Calculations on CrHf2Pd (space group Fm-3m) with HSE (remark: doubtful: it includes the strain energy of another functional's geometry) yield a heat of formation of 0.0 eV/atom.